Simulation summary

- hexagonal gallium mononitride, (Sc_Ga + N_i) complex, charge 0, spin 1/2, about C1 symmetry, nucleus: Sc with 5 N at 2.01 to 2.16 Å, part of the defect, 2.01 Å from the atom with the most spin: HSE06 (remark: transition-metal guests' couplings missed their lab check) smallest-magnitude principal value of the ⁴⁵Sc hyperfine tensor -5.91 MHz, principal ⁴⁵Sc hyperfine coupling constant (second largest in magnitude) -12.7 MHz, largest-magnitude principal value of the ⁴⁵Sc hyperfine tensor -15.9 MHz, core contribution to the ⁴⁵Sc Fermi contact term 1.43 MHz
- hafnium zirconate (Pc, No. 7), (Sc_Hf + Sr_Hf) complex, polar orthorhombic phase, Hf and Zr in alternate (001) planes, charge 0, spin 1/2, about C1 symmetry, nucleus: Sc with 7 O at 2.02 to 2.27 Å, part of the defect, 3.75 Å from the atom with the most spin: HSE06 (remark: transition-metal guests' couplings missed their lab check; a lower, rearranged state exists) smallest-magnitude principal value of the ⁴⁵Sc hyperfine tensor -0.25 MHz, principal ⁴⁵Sc hyperfine coupling constant (second largest in magnitude) -0.31 MHz, largest-magnitude principal value of the ⁴⁵Sc hyperfine tensor 0.51 MHz, core contribution to the ⁴⁵Sc Fermi contact term 0.00 MHz